Simulation summary

Formula; Case; Method; Remark; Result
OH-terminated amorphous SiO2 (4.1 OH nm⁻²); "reaction [C4H10O3P]* + Ru(dmbd)(CO)3 → [C4H10O3P]Ru(dmbd)(CO)2* + CO (Ru(dmbd)(CO)3 = tricarbonyl(2,3-dimethylbutadiene)ruthenium) at a full inhibitor layer of butylphosphonic acid (bound by BuPO3H2 + OH* → PC4H10O3* + H2O; 3.4 per nm²), less one molecule per cell,, 1.45 nm² supercell, gas pressure 10 Pa"; transition-state theory on r²SCAN+rVV10; "not checked against measurements; one patch of a glass that a learned potential made; the reference layer relaxed to a lower form; the slab has a lower form; with estimated vibrations"; "Arrhenius activation energy for desorption of the gaseous product at 250 °C 0.15 eV; log10 of the prefactor of desorption of the gaseous product in s⁻¹ at 250 °C 13.1; base-10 logarithm of the product desorption rate constant in s⁻¹ at 250 °C 11.7"
amorphous Si3N4 with surface densities of 4.3 NH2 and 4.3 NH per nm²; "reaction C2H2N3* + H* → triazole at a full inhibitor layer of 1,2,4-triazole (bound by triazole + NH2* → C2H2N3* + NH3; 3.4 per nm²), supercell area of 1.16 nm²"; transition-state theory on rev-vdW-DF2//r²SCAN+rVV10; "r2SCAN+rVV10 missed its lab check on layers' densities and losses; its edge-sharing tetrahedra may be unusually reactive; one patch of a glass that a learned potential made; the slab has a lower form"; "Arrhenius activation energy for desorption of the gaseous product at 250 °C 1.76 eV; base-10 logarithm of the product desorption rate constant in s⁻¹ at 250 °C 1.0"
amorphous Al2O3 with 7.2 OH per nm²; reaction Mo(cht)(CO)3 → Mo(cht)(CO)2* + CO (Mo(cht)(CO)3 = tricarbonyl(cycloheptatriene)molybdenum), 1.11 nm² cell, gas at 10 Pa; transition-state theory on HSE06-D3(BJ)//r²SCAN+rVV10; "not checked against measurements; one patch of a glass that a learned potential made; the slab has a lower form"; "Arrhenius activation energy for desorption of the gaseous product at 250 °C 0.23 eV; base-10 logarithm of the product desorption rate constant in s⁻¹ at 250 °C 12.1"
AlN(0001) slab in which three of every four top aluminum atoms carry NH2 and the fourth carries NH3; reaction Ru(dmbd)(CO)3 → Ru(dmbd)(CO)2* + CO (Ru(dmbd)(CO)3 = tricarbonyl(2,3-dimethylbutadiene)ruthenium), 1.00 nm² supercell, gas pressure 10 Pa; transition-state theory on HSE06-D3(BJ)//r²SCAN+rVV10; "not checked against measurements; the polar slab has an unscreened field"; "Arrhenius activation energy for desorption of the gaseous product at 250 °C 0.13 eV; base-10 logarithm of the product desorption rate constant in s⁻¹ at 250 °C 12.4"
amorphous HfO2 with 6.7 OH per nm²; reaction OH* + tBuCOOH → O2CtBu* + H2O (tBuCOOH = pivalic acid), 1.19 nm² cell, gas at 10 Pa; transition-state theory on HSE06-D3(BJ)//r²SCAN+rVV10; "not checked against measurements; an upper limit; one patch of a glass that a learned potential made; other bonds change too; with estimated vibrations"; "Arrhenius activation energy for desorption of the gaseous product at 250 °C 1.10 eV; base-10 logarithm of the product desorption rate constant in s⁻¹ at 250 °C 5.5"
amorphous Ta2O5 with 4.7 OH per nm²; reaction O-H* + SiMe2(NMe2)2 → O-SiMe2(NMe2)* + HNMe2 (SiMe2(NMe2)2 = bis(dimethylamino)dimethylsilane), 1.27 nm² cell, gas at 10 Pa; transition-state theory on optB88-vdW//r²SCAN+rVV10; "not checked against measurements; one patch of a glass that a learned potential made; the slab has a lower form; with estimated vibrations"; "Arrhenius activation energy for desorption of the gaseous product at 250 °C 0.68 eV; base-10 logarithm of the product desorption rate constant in s⁻¹ at 250 °C 8.5"